Calculated properties

When the recoil ejection of Ru from the surface of clean Ru(0001) (kick along the outward normal to the Ru atom, which has 9 Ru-Ru bonds to the surface and is outermost, 0.76 nm² cell at 0 K) is calculated with RPBE on r²SCAN geometries (remark: the same calculation in r2SCAN missed its lab check on differences between elements' cohesive energies), the frozen-atom removal energy (to take neutral Ru far away with every atom frozen) is 7.48 eV.